Calculated properties

Compound & Space group & System & Method & Remark & Result \\
\hline
clean (001) surface of C54-type TiSi2 & - & reaction HfCl4 → HfCl3* + Cl* at a full inhibitor layer of acetic acid (bound by AcOH → C2H3O2* + H*; 3.2 per nm²), 1.57 nm² surface unit cell & rev-vdW-DF2//r2SCAN+rVV10 & not checked against measurements; from a constrained structure, not a true saddle; the slab has a lower form & transition-state energy (relative to the separated reactants) -0.97 eV; activation barrier (from the adsorbed state) 0.47 eV; shift of the transition-state energy by the inhibitor (inhibited less uninhibited surface, each at its best site) 2.25 eV \\
amorphous InGaZnO4 with a low mass density of 5.53 g cm⁻³ & - & O atom (neighbours Zn at 1.82 Å (which has 3 O), Zn at 1.90 Å (4 O), In at 2.14 Å (5 O)), pristine, quenched model 2, 1 eV broadening, energies calibrated against the measured ZnO peak & LAK with a full core hole on r2SCAN geometries & such values missed their lab check; a learned potential made the glass & onset of the O K-edge absorption (where the cross-section reaches 0.25 Mb) 531.41 eV; centroid of the O K-edge absorption (over 528 to 548 eV) 538.56 eV; peak energy of the O K-edge absorption (1st of 3 peaks) 532.9 eV; peak energy of the O K-edge absorption (2nd of 3 peaks) 536.6 eV; peak energy of the O K-edge absorption (3rd of 3 peaks) 543.4 eV \\
the reaction SiF2I* → SiFI* + F* on Ru/Si-terminated CsCl-type RuSi(110) & - & - & rev-vdW-DF2 & - & F-Si distance in the transition state (breaking bond) 2.34 Å; magnitude of the transition state's imaginary frequency (rigid slab) 140 cm-1; net Bader charge on the adsorbate in the transition state -0.40 e; zero-point correction to the forward barrier -0.03 eV \\
titanium trialuminide & I4/mmm, No. 139 & unsupported 0.64-nm-thick nanosheet with (001) faces, made, D022 structure, 3 atomic layers, both faces Al-terminated, 300 K, current along [010] & PBEsol on rescaled r2SCAN geometries & not checked against measurements & ballistic conductance per width (Fermi level shifted by -0.2 eV) 3.10 G₀/nm; ballistic conductance per width (Fermi level shifted by -0.1 eV) 3.73 G₀/nm; ballistic conductance per width (Fermi level shifted by +0.1 eV) 5.90 G₀/nm; ballistic conductance per width (Fermi level shifted by +0.2 eV) 5.86 G₀/nm \\
beta-silicon nitride & P63/m, No. 176 & N-on-Si antisite (N_Si), ground-state structure at each charge state q & DD-r2SCAN & not checked against measurements & relaxation volume (charge +1, Fermi level at the valence band top) -11.1 Å³; relaxation volume (charge +1, Fermi level at the conduction band bottom) -8.8 Å³; slope of the formation energy with tensile biaxial strain in the (001) plane (charge +1, Fermi level at the valence band top) 281 meV/%; slope of the formation energy with tensile strain under uniaxial stress along [100] (charge +1, Fermi level at the valence band top, minimum over orientations) 59 meV/%; slope of the formation energy with tensile strain under uniaxial stress along [100] (charge +1, Fermi level at the valence band top, maximum over orientations) 99 meV/% \\
the gas-phase reaction Ge(dmae)2 → Ge(dmae) + dmae & - & dmae: 2-dimethylaminoethoxo & a collision-limit estimate on r2SCAN-D4//PBE0-D3(BJ) & not checked against measurements & log10 of an upper bound on the high-pressure rate constant in s⁻¹ (200 °C) -18.2; log10 of an upper bound on the high-pressure rate constant in s⁻¹ (300 °C) -11.3; log10 of an upper bound on the high-pressure rate constant in s⁻¹ (400 °C) -6.4 \\
bare W(110) & - & surface W atom (bonded to H and 10 W, and to C and Pt of the adsorbate; 0.1 Å above the adsorbate-free surface's top heavy atom) beside reacted Pt(MeCp)Me3 (split into C8H13Pt (on W) and CH3 (on W)), coverage 0.88 per nm² & RPBE ΔSCF on r2SCAN+rVV10 geometries & its lab check passed, but had no case like this; other products may be lower & core-level W 4f7/2 binding energy (from the Fermi level, calibrated to one measured line) 31.34 eV; core-level W 4f7/2 binding-energy shift (relative to the substrate's own line) -0.05 eV \\
180° domain wall on (010) in ferroelectric orthorhombic Pca2_1 ZrO2 with Y substituted for Zr at the wall & - & defect at (0, 0, 0) of the nonpolar prototype cell, charge state -1, one per 54 Å² of a Pbca-type wall that reverses the tetragonal pattern, keeps polar-layer registry and moves with O crossing the cation plane & LDA on r2SCAN+rVV10 geometries & not checked against measurements & barrier for the same area of wall without the defect 0.690 eV \\
gaseous ZrHF2 & - & name: difluorohydridozirconium & ωB97X-D3(BJ) & - & Zr-H distance 1.875 Å; Zr-F distance (center to ligand) 1.910 Å; F-Zr-F angle 125 degrees; F-Zr-H angle 118 degrees \\
wet-etch step in which aqueous NH2O⁻ cleaves the Ge-H bond of the Ge cluster model GeH(GeH3)2-H & - & with 3 extra water molecules treated explicitly, 1 mol L⁻¹ etchant, direct pathway involving no adduct & r2SCAN-D4/SMD//B3LYP-D4 & this method missed its lab check; ωB97M-V's barriers for Ge and SiGe are far above those from measured etch rates & Gibbs energy barrier at 25 °C (largest rise from the reactants or any minimum reached first) 115.1 kJ/mol; log10 of the Eyring rate per bond in s⁻¹ (25 °C, 1 mol/L of etchant) -7.4 \\
beta-Ga2O3 & C2/m & vacancy of Ga, charge +2, spin 3/2, on the Ga site with 4 O at a mean 1.84 Å, about C1 symmetry, nucleus: Ga with 6 O at 1.90 to 2.11 Å, 1.98 Å from the atom with the most spin & PBEsol on HSE06 geometries & a lower, rearranged state exists; the state is in doubt; the ground state is unsure; the isotropic part lacks core polarization & isotropic ⁶⁹Ga hyperfine coupling a -31.0 MHz; axial ⁶⁹Ga hyperfine coupling b (A∥ = a + 2b) -0.32 MHz \\
amorphous In-Zn-O with In:Zn = 1:1 & - & O atom (bonded to 1 In and 3 Zn; 2.90 Å from the defect) at an O vacancy holding one H (charge +1; as H on metal; the missing O was bonded to 1 In and 3 Zn; nearest metals Zn at 1.9 Å, In at 1.9 Å, Zn at 2.1 Å, Zn at 2.6 Å and Zn at 3.3 Å) & DFT-r2SCAN & such values missed their lab check; a learned potential made the glass; the sign means little, as η is near 1 & quadrupole coupling C_Q of ¹⁷O -2.14 MHz; field-gradient asymmetry η 0.96 \\